Computed values

LaAlBr6 in P-1 was studied in r²SCAN, where its volume per atom equals 39 A^3/atom. Within r2SCAN+rVV10, tetragonal CsNi₄Rh₄Zn₂As₄ in P4/mmm, no. 123 is found to have a volume per atom of 17 A^3/atom. tetragonal BaGaTh₆N₄ in P4/mmm, no. 123 was studied in r²SCAN, where its volume per atom equals 23 A^3/atom. rhombohedral Zr₃WOs₃ in R3̄, no. 148 was studied in r²SCAN, where its volume per atom equals 17 A^3/atom. cubic Mn₂Ti₇N₉ in Fm3̄m, no. 225 was studied in r²SCAN, where its volume per atom equals 10 A^3/atom. orthorhombic ScPtAl in Imma, no. 74 was studied in r²SCAN, where its volume per atom equals 17 A^3/atom. Within r²SCAN, trigonal Ni₈O₇ in P3̄m1, no. 164 is found to have a volume per atom of 9 A^3/atom. Pt3Si in Cmcm was studied in r²SCAN, where its volume per atom equals 15 A^3/atom. orthorhombic NbPd₃Te in Amm2, no. 38 was studied in r²SCAN, where its volume per atom equals 19 A^3/atom. cubic Al₄BiSb₃ in P4̄3m, no. 215 was studied in r2SCAN+rVV10, where its volume per atom equals 30 A^3/atom. Within r²SCAN, orthorhombic BeCN₂ in Cmc2₁, no. 36 is found to have a volume per atom of 8 A^3/atom. Within r2SCAN+rVV10, orthorhombic ordered IrTe₀.₅S₁.₅ in Pnma, no. 62 is found to have a volume per atom of 19 A^3/atom.